DFT results

Calculations on a neutral Rh vacancy (site 1 of 3) in La2Rh4AgAs3 (P-4m2) (30-atom cell, from the pure elements) with DFT (PBEsol) (remark: doubtful: it relaxed to a cell whose proportions differ from the given one's by over 8%) yield a formation energy of 1.4 eV.